DFT results

ZrPd2Sb (P63/mmc), neutral Zr vacancy, 32-atom cell, from the pure elements; r2SCAN-L (remark: doubtful: it includes the strain energy of another functional's geometry); E_form: 2.6 eV